Computed values

When In3N2As [P3m1] is calculated with PET-OMAD-S (machine-learned potential), the V/N is 19 Å³/atom. We ran PET-OMAD-S (machine-learned potential) on CsCl-type RuSi [Pm-3m] (+0.75% uniaxial strain along [110]) (remark: without LO-TO splitting) and found that its highest optical phonon frequency at Γ is 252 1/cm.